With RPA@r2SCAN, we obtain for TiWB2 (Amm2, no. 38) a ΔE_f of -0.78 eV per atom.